Simulation summary

| Compound | Space group | Functional | Result |
|---|---|---|---|
| Ag₃Fe₂Br₈ | C2/m | r2SCAN+U+rVV10 | 4d-projected electron count per Ag site in the occupied bands 9.9; normalized first moment of the occupied Ag 4d projected density of states about the VBM -2.50 eV; 3d-projected electron count per Fe site in the occupied bands 6.2; normalized first moment of the occupied Fe 3d projected density of states about the VBM -4.68 eV; 4p-projected electron count per Br site in the occupied bands 5.5; normalized first moment of the occupied Br 4p projected density of states about the VBM -2.55 eV |
| WMoTe₂Se₂ | P3m1 | r2SCAN+rVV10 | 5d-projected electron count per W site in the occupied bands 5.1; normalized first moment of the occupied W 5d projected density of states about the VBM -3.02 eV; 4d-projected electron count per Mo site in the occupied bands 5.3; normalized first moment of the occupied Mo 4d projected density of states about the VBM -2.93 eV; 5s-projected electron count per Te site in the occupied bands 1.8; normalized first moment of the occupied Te 5s projected density of states about the VBM -11.87 eV |
| SrYNiSe3 | C2/m | r²SCAN | 4d-projected electron count per Y site in the occupied bands 2.0; 3d-projected electron count per Ni site in the occupied bands 8.8; occupied Ni 3d band center relative to the Fermi level -1.90 eV; 4p-projected electron count per Se site in the occupied bands 4.9; occupied Se 4p band center relative to the Fermi level -3.56 eV |
| Cs4OsO6 | R-3c | r²SCAN | 5p-projected electron count per Cs site in the occupied bands 5.9; normalized first moment of the occupied Cs 5p projected density of states about the VBM -7.18 eV; 5d-projected electron count per Os site in the occupied bands 4.6; normalized first moment of the occupied Os 5d projected density of states about the VBM -4.90 eV; 2p-projected electron count per O site in the occupied bands 4.9; normalized first moment of the occupied O 2p projected density of states about the VBM -1.65 eV |
| Hf₈FeCo₂ | C2/m | r²SCAN | 5d-projected electron count per Hf site in the occupied bands 3.1; occupied Hf 5d band center relative to the Fermi level -2.00 eV; 3d-projected electron count per Fe site in the occupied bands 6.9; occupied Fe 3d band center relative to the Fermi level -1.76 eV; 3d-projected electron count per Co site in the occupied bands 7.9; occupied Co 3d band center relative to the Fermi level -1.93 eV |
| Ca₃Er₂UN₆ | C2/m | r²SCAN | 2p-projected electron count per N site in the occupied bands 4.2; normalized first moment of the occupied N 2p projected density of states about the VBM -1.32 eV |
| HfTiCu4Al2 | P4/mmm | r²SCAN | 5d-projected electron count per Hf site in the occupied bands 3.5; occupied Hf 5d band center relative to the Fermi level -3.10 eV; 3d-projected electron count per Ti site in the occupied bands 3.1; occupied Ti 3d band center relative to the Fermi level -2.38 eV; 3d-projected electron count per Cu site in the occupied bands 9.7; occupied Cu 3d band center relative to the Fermi level -4.03 eV |
| LaYGaAl | F-43m | r²SCAN | 5d-projected electron count per La site in the occupied bands 2.5; occupied La 5d band center relative to the Fermi level -2.16 eV; 4f-projected electron count per La site in the occupied bands 0.2; occupied La 4f band center relative to the Fermi level -1.08 eV; 4d-projected electron count per Y site in the occupied bands 1.9; occupied Y 4d band center relative to the Fermi level -1.88 eV |